Task: estimate the r2SCAN meta-GGA result for body-centered cubic Ru.
Answer: density of states within about 0.2 eV of the Fermi level 1.882 states/eV per atom, mean Fermi velocity 3.851 10⁵ m/s and energy relative to the fcc structure 531.8 meV/atom

Q: What does GGA-PBE give for Al1 B6 Sb7 (Cm, no. 8) (+2.4% uniaxial strain along [100])?
A: The volume is 20.1 Å³ per atom.

Task: estimate the GLLB-SC result for Ga2AlAs3 (P3m1) (-1.2% biaxial strain in the (0001) plane).
Answer: calculated smallest direct gap 1.398 eV

Task: estimate the r2SCAN meta-GGA result for cubic perovskite CaNbO3 (Pm-3m).
Answer: bulk modulus 194 GPa

Task: estimate the PET-OMAD-S (machine-learned potential) result for Mo1 N2 Ta1 (Imm2, no. 44) (+1.2% uniaxial strain along [010]).
Answer: volume 10.3 Å³ per atom

Q: What does r2SCAN meta-GGA give for O8 Sn1 Ti3 (Immm, no. 71) (remark: without LO-TO splitting)?
A: The top optical phonon is 796 cm⁻¹.

Task: estimate the PW91 result for Ti2Pt2SSe7 (P3m1) (+5.4% shear strain between [1-100] and [11-20]).
Answer: calculated band gap 0.00 eV

Task: estimate the r2SCAN+rVV10 result for O4 Sn1 Zr1 (P-3m1, no. 164).
Answer: calculated smallest direct gap 2.858 eV

Q: What does DFT-LDA give for Al2 Bi1 O6 Sc1 (I-42m, no. 121)?
A: The energy of formation is -2.93 eV per atom.

Task: estimate the GGA-PBE result for Al1 Ga1 P2 (P2/m, no. 10) (remark: doubtful: it includes the strain energy of another functional's geometry).
Answer: energy of formation -0.31 eV per atom

Q: What does PET-OMat-S (machine-learned potential) give for CrTiCN (R3m) (+1% biaxial strain in the (0001) plane) (remark: not the ground state)?
A: The volume is 9.5 Å³ per atom.

Q: What does MACE-MPA-0 (machine-learned potential) give for O4 Ta1 Tl1 (Cmc2$_{1}$, no. 36) (+0.8% biaxial strain in the (001) plane)?
A: The energy relative to the unstrained cell is 1.265 meV/atom and the mean in-plane stress, positive in tension is 1.746 GPa.

Task: estimate the GGA-PBE result for Ge3 Ta5 (I4/mcm, no. 140) (-0.5% biaxial strain in the (001) plane).
Answer: density of states within about 0.4 eV of the Fermi level 0.383 states/eV per atom, energy relative to the unstrained cell 1.028 meV/atom and mean in-plane stress, positive in tension -1.884 GPa

Task: estimate the PET-OMAD-S (machine-learned potential) result for Hf1 Mg4 O8 Si1 (C2/m, no. 12) (+1% uniaxial strain along [010]).
Answer: volume 10.7 Å³ per atom

Task: estimate the DFT-LDA result for Cd1 O2 Zn1 (P3m1, no. 156) (+1.5% biaxial strain in the (0001) plane) (remark: without LO-TO splitting).
Answer: top optical phonon 564 cm⁻¹

Q: What does PW91 give for a sheet of MoSe2 (on the lattice of MoS2)?
A: The electron affinity is 3.72 eV.